Simulation summary

According to HISS, F on O's site in θ-Al2O3 (C2/m) (on the O site with 3 Al neighbours at a mean 1.79 Å, net spin 0 μB at charge +1 and 1 μB at charge 0, in a metastable form at charge +1) (remark: one charge is never the lowest (negative U); such values missed their lab check) has a Franck–Condon relaxation energy in charge state +1 after a vertical transition from charge state 0 of 2.93 eV, a Huang–Rhys factor S for relaxation in charge state +1 from the geometry of charge state 0 of 60, an effective vibrational energy ħΩ of the charge +1 state along the +1/0 configuration coordinate of 46 meV, an effective vibrational energy ħΩ of the charge 0 state along the +1/0 configuration coordinate of 57 meV and a PL FWHM (0 K, hole capture, initial charge 0) of 0.93 eV.